We ran r2SCAN with HSE06 band edges on the gold interstitial in zirconium orthosilicate (ZrSiO4) (I41/amd) (dopant-favourable growth limit, μ_Au − μ_Au(elemental) = 0 eV) (remark: a lower state may be missing; the guest may have taken a host atom's site; not checked against measurements) and found that its E_form at the VBM (q = -1) is 11.78 eV. When B6Nb5 (Cmmm) (in the setting with a < b) is calculated with PBEsol + Boltzmann transport (remark: the same calculation in r2SCAN missed its lab check), the electron-phonon resistivity at 295 K along [100] is 9.93 micro-ohm cm, the ρph along the b axis at 295 K is 11.1 micro-ohm cm, the phonon-limited electrical resistivity along c at 295 K is 12.5 micro-ohm cm and the direction-averaged phonon-limited resistivity at 295 K is 11.1 micro-ohm cm. We ran DD-PBE0 on Cl_O in a-InGaZnO4 (O site, pre-defect nearest-neighbor distances 2.06 Å (In), 2.16 Å (Zn), 2.21 Å (In), 2.24 Å (In)) (remark: a learned potential made the glass; not checked against measurements; one site in one model; includes a lasting rearrangement of the glass) and found that its Fermi level, counted upwards from the conduction band minimum, at which the ion takes two electrons and parts into a neutral O vacancy and a distant ion (charge +1) is -0.15 eV. We ran r2SCAN+rVV10 on the removal of one surface atom as RhCl3(g) on Cl-covered Rh(111) at a coverage of 8.0 Cl atoms/nm², starting from the clean surface (lateral cell area of 0.75 nm²) (remark: not checked against measurements; an upper bound; r2SCAN+rVV10's magnetism here may be an artefact) and found that its lowest-energy removal cost among the sites examined, any ligands taken off the surface is 5.81 eV. When a Ga atom (bonded to 4 O; 2.89 Å from the defect) at an O vacancy (charge +2; the missing O was bonded to 3 Ga; nearest metals Ga at 1.7 Å, Ga at 2.4 Å, Ga at 2.7 Å, Ga at 2.9 Å and Ga at 3.2 Å) in Ga-Zn-O in the amorphous phase (Ga:Zn at. ratio 5:1) is calculated with r²SCAN (remark: not checked against measurements; a learned potential made the glass; without the cell's charged background, about 0.2 eV higher per unit of positive charge; with the core hole its sign may differ), the initial-state Ga 1s core-level binding energy shift relative to the Ga average in the defect-free film is 0.05 eV and the initial-state gallium 1s core-electron binding energy minus that of the same atom without the defect is 0.10 eV. We ran HSE06 on r2SCAN geometries on a Ga atom (bonded to 4 O at 1.84 to 1.93 Å) in amorphous indium gallium zinc oxide with an atomic ratio of In:Ga:Zn = 3:2:1 (defect-free, melt-quenched sample 8) (remark: such values missed their lab check; a learned potential made the glass) and found that its ⁷¹Ga quadrupolar coupling constant C_Q is 8.6 MHz. When W migration by the vacancy mechanism in Au (Fm-3m) (on Au's site, paired with a vacancy of Au) is calculated with PBEsol on r2SCAN geometries (remark: the same calculation in r2SCAN missed its lab check on differences between solutes), the Q with thermal equilibrium vacancies is 2.49 eV and the Q at fixed vacancy concentration is 1.83 eV. When a pair made of a cadmium-on-gallium substitution and a magnesium-on-gallium substitution in wurtzite gallium(III) nitride (N↑ − N↓ equivalent to 1 μB at q = -1 and 0 μB at q = -2) is calculated with HISS (remark: the pair isn't bound at some charges), the generalised configuration coordinate offset ΔQ between the -1 and -2 charge states is 1.85 amu^½ Å and the peak atomic displacement for the -1/-2 charge-state pair is 0.12 angstrom. We ran ωB97M-V/C-PCM//B3LYP-D4 on aqueous silicon–hydrogen bond oxidation in the Si(SiH3)(OH)2–H cluster model of Si with H2SO5 as the oxidizer (single-step oxidation, alternative to the lowest path found, 3 added explicit waters, 1 M preassembled etchant) (remark: this method missed its lab check; probably too high, as this functional overestimates saddles with a long O-O bond) and found that its ΔG‡(25 °C, largest rise from reactants or any earlier minimum) is 129.9 kJ/mol. When gaseous AlMe2(iPr-amd) (name: (N,N'-diisopropylacetamidinato)dimethylaluminium) is calculated with r2SCAN-D4//ωB97X-D3(BJ) (remark: not checked against measurements; the ion is at best metastable; a dipole-bound anion wouldn't show in this basis), the electron affinity (adiabatic) is -0.47 eV. We ran r2SCAN+rVV10 on the ligand transfer F* + CH3COCl → Cl* + CH3COF, which hands Cl to a top Zr atom (originally bonded to 6 F) on β-ZrF4(100) (1.54 nm² cell) and found that its ΔZPE of activation from the adsorbed state is -0.01 eV, its ΔZPE of the transition state relative to the separated reactants is 0.05 eV, its ΔZPE of adsorption before reaction is 0.06 eV and its zero-point contribution to the reaction energy with reactants and products both at infinite separation is 0.02 eV. We ran rev-vdW-DF2 on the band of the Mo-O stretch of O bonded to Mo and Ru (one mode per cell) at the reacting site after the step MoO2Cl2 → MoO2Cl* + Cl* on Ru(0001), with a quarter layer of O in hcp hollows (2×2) (lateral cell size 1.0 nm²) (remark: the product may have lower forms) and found that its mean length of the bonds involved in the stretch is 1.783 angstrom.